When RaAlInTe4 in I222, #23 is calculated with PET-MAD-S 1.6 (machine-learned potential), the lowest q = 0 optical phonon frequency ν_opt (minus sign if imaginary) is 20.07 1/cm.

When orthorhombic PtSi (+3% biaxial strain in (100), no Poisson relaxation) is calculated with DFT-HSE06, the lowest q = 0 optical phonon frequency ν_opt (minus sign if imaginary) is -32.18 1/cm.

When W4Cr in I4/m, #87 is calculated with DFT-HSE06, the lowest q = 0 optical phonon frequency ν_opt (minus sign if imaginary) is 141.1 1/cm.

When Zn2SnGeN4 in I-4, #82 (-0.5% [001] uniaxial strain) is calculated with DFT-PBEsol, the lowest q = 0 optical phonon frequency ν_opt (minus sign if imaginary) is 150.5 1/cm, the orientation-averaged phonon thermal conductivity at 300 K is 44.35 W/(m·K), the basal-plane (⊥ c) lattice thermal conductivity at T = 300 K is 43.26 W/(m·K), the c-axis phonon thermal conductivity κph at T = 300 K is 46.52 W/(m·K) and the lattice thermal conductivity (κxx + κyy + κzz)/3 at 300 K with one isotope per element is 48.26 W/(m·K).

When berndtite (SnS2) in P-3m1, #164 (+1.6% biaxial strain in (10-10), no Poisson relaxation) is calculated with HSE06+D3, the lowest q = 0 optical phonon frequency ν_opt (minus sign if imaginary) is 200.4 1/cm.

When MoTa2W3 in Cmm2, #35 is calculated with DFT-PBEsol, the lowest q = 0 optical phonon frequency ν_opt (minus sign if imaginary) is 61.01 1/cm, the λep is 0.248 and the electronic MFP λe (T = 300 K) is 15.54 nm.

When CdHg3ZnS5 in Imm2, #44 (P = 2 GPa) is calculated with PET-MAD-S 1.6 (machine-learned potential), the lowest q = 0 optical phonon frequency ν_opt (minus sign if imaginary) is 15.12 1/cm.

We ran DFT-PBEsol on stannite-type Cu2CdGeTe4 (-0.8% [001] uniaxial strain) and found that its lowest q = 0 optical phonon frequency ν_opt (minus sign if imaginary) is 40.82 1/cm.

We ran DFT-r2SCAN on NbV2SiC4 in P3m1 and found that its lowest q = 0 optical phonon frequency ν_opt (minus sign if imaginary) is 90.79 1/cm.

When LiInS2 in P3m1, #156 is calculated with AM05, the lowest q = 0 optical phonon frequency ν_opt (minus sign if imaginary) is 108.6 1/cm.

We ran MACE-MPA-0 (machine-learned potential) on Mg2PdAg in P4/mmm and found that its lowest q = 0 optical phonon frequency ν_opt (minus sign if imaginary) is 84.42 1/cm.

We ran PET-OMAD-S (machine-learned potential) on Cd5SSeTe3 in R3m (+1.6% uniaxial strain along [0001]) and found that its lowest q = 0 optical phonon frequency ν_opt (minus sign if imaginary) is 20.20 1/cm.

We ran DFT-PBEsol on VRuAs in F-43m and found that its lowest q = 0 optical phonon frequency ν_opt (minus sign if imaginary) is 213.8 1/cm, its orientation-averaged phonon thermal conductivity at 300 K is 28.17 W/(m·K) and its lattice thermal conductivity (κxx + κyy + κzz)/3 at 300 K with one isotope per element is 29.04 W/(m·K).

When Cs4Cu3Ag in Pmm2, #25 (biaxially strained by -1% in the (001) plane) is calculated with DFT-r2SCAN, the lowest q = 0 optical phonon frequency ν_opt (minus sign if imaginary) is 14.88 1/cm.

When TiSi3C4 in P-4m2 is calculated with DFT-r2SCAN, the lowest q = 0 optical phonon frequency ν_opt (minus sign if imaginary) is 188.8 1/cm, the orientation-averaged phonon thermal conductivity at 300 K is 133.0 W/(m·K) and the c-axis phonon thermal conductivity κph at T = 300 K is 68.69 W/(m·K).

When Rb2CaMgF6 in Fm-3m, #225 is calculated with DFT-PBEsol, the lowest q = 0 optical phonon frequency ν_opt (minus sign if imaginary) is 72.89 1/cm.

When L10 VIr in P4/mmm (+0.5% biaxial strain in the (100) plane) is calculated with DFT-HSE06, the lowest q = 0 optical phonon frequency ν_opt (minus sign if imaginary) is 173.4 1/cm.

We ran DFT-PBEsol on CdBi4Sb4Se in R3m (on the lattice of CdIn4Sb4Se) and found that its lowest q = 0 optical phonon frequency ν_opt (minus sign if imaginary) is -32.26 1/cm.

When Y3CuZn2 in P4/mmm is calculated with DFT-PBEsol, the lowest q = 0 optical phonon frequency ν_opt (minus sign if imaginary) is 74.44 1/cm, the ρab (phonon-limited, 300 K) is 64.37 micro-ohm cm, the ρph(300 K) along c is 80.56 micro-ohm cm, the λep is 0.768 and the electronic MFP λe (T = 300 K) is 2.497 nm.

When YCsO2 in P6_3/mmc, #194 is calculated with LDA+U, the lowest q = 0 optical phonon frequency ν_opt (minus sign if imaginary) is -78.10 1/cm, the ε∞ (isotropic average) is 4.021 and the long-wavelength refractive index n∞ averaged over polarisation directions is 2.005.

When YCoF6 in R-3, #148 (constrained to the InCoF6 lattice) is calculated with DFT-PBEsol, the lowest q = 0 optical phonon frequency ν_opt (minus sign if imaginary) is 119.2 1/cm.

We ran DFT (LDA) on InAlP2 in R3m, #160 and found that its lowest q = 0 optical phonon frequency ν_opt (minus sign if imaginary) is 47.01 1/cm.

We ran DFT-HSE06 on SrRhGa in P4/nmm, #129 and found that its lowest q = 0 optical phonon frequency ν_opt (minus sign if imaginary) is 91.76 1/cm.

When CsBaN3O6 in R3, #146 (constrained to the CsCaN3O6 lattice) is calculated with r2SCAN+D4, the lowest q = 0 optical phonon frequency ν_opt (minus sign if imaginary) is 53.96 1/cm, the ε∞ (isotropic average) is 2.843, the long-wavelength refractive index n∞ averaged over polarisation directions is 1.686 and the ne − no is 0.072.